| Formula | Space group | System | Method | Remark | Result |
|---|---|---|---|---|---|
| Fe₃Si₂ | No. 166 | - | OFR2 | - | D(E) averaged from about 0.2 eV below to about 0.2 eV above EF 0.538 states/eV per atom; spin polarization near EF -67.10 %; highest spin magnetic moment among all atomic sites 1.702 μB |
| Ta₃B₄ | No. 71 | ε_biax = -1.2% in the (001) plane | PBEsol | - | D(E) averaged from about 0.2 eV below to about 0.2 eV above EF 0.253 states/eV per atom; strain energy Es 6.656 meV atom⁻¹; mean biaxial stress (tension positive) -8.185 GPa |
| Nb3Au2 | I4/mmm | +3% uniaxial strain along [001], other dimensions held | WC | - | D(E) averaged from about 0.2 eV below to about 0.2 eV above EF 0.734 states/eV per atom |
| Ag₃Sn₅ | No. 47 | - | vdW-DF3-opt2 | doubtful | D(E) averaged from about 0.2 eV below to about 0.2 eV above EF 0.336 states/eV per atom |
| AlCu₅ | No. 10 | - | r2SCAN | - | D(E) averaged from about 0.2 eV below to about 0.2 eV above EF 0.264 states/eV per atom |
| MnPt₂ | No. 12 | - | PBEsol | - | D(E) averaged from about 0.2 eV below to about 0.2 eV above EF 0.759 states/eV per atom; highest spin magnetic moment among all atomic sites 3.530 μB |
| SrAg3Ga | I4mm | - | WC | - | D(E) averaged from about 0.2 eV below to about 0.2 eV above EF 0.462 states/eV per atom |
| Mo₄Co₃Ir | No. 25 | - | SCAN | - | D(E) averaged from about 0.2 eV below to about 0.2 eV above EF 0.885 states/eV per atom |
| HfPd₇ | No. 225 | - | HSE06 | - | D(E) averaged from about 0.2 eV below to about 0.2 eV above EF 0.341 states/eV per atom |
| Na₂N₂F | No. 12 | - | r2SCAN | - | D(E) averaged from about 0.2 eV below to about 0.2 eV above EF 0.343 states/eV per atom |
| IrPtPdSi3 | P4mm | at 20 GPa | rev-vdW-DF2 | - | D(E) averaged from about 0.2 eV below to about 0.2 eV above EF 0.486 states/eV per atom |
| SnGeP₂ | No. 122 | - | r2SCAN | - | D(E) averaged from about 0.2 eV below to about 0.2 eV above EF 0.215 states/eV per atom |
| quaternary Heusler MnRhCoSn | No. 216 | - | PBEsol | - | D(E) averaged from about 0.2 eV below to about 0.2 eV above EF 0.283 states/eV per atom; avg. Fermi velocity vF 6.191 10⁵ m/s; spin polarization near EF 80.65 %; G_VRH 73.44 GPa; Hill Young's modulus EH 195.4 GPa; C11 247.6 GPa |
| ZrCoGa₂ | No. 63 | - | vdW-DF2 | - | D(E) averaged from about 0.2 eV below to about 0.2 eV above EF 0.597 states/eV per atom |
| CrGa | P21 | - | PBEsol | doubtful: it relaxed to a cell whose proportions differ from the given one's by over 8% | D(E) averaged from about 0.2 eV below to about 0.2 eV above EF 0.443 states/eV per atom; highest spin magnetic moment among all atomic sites 1.717 μB |
| MnRu | Imma | - | r2SCAN | - | D(E) averaged from about 0.2 eV below to about 0.2 eV above EF 0.710 states/eV per atom; avg. Fermi velocity vF 3.561 10⁵ m/s; spin polarization near EF 17.81 %; highest spin magnetic moment among all atomic sites 3.631 μB |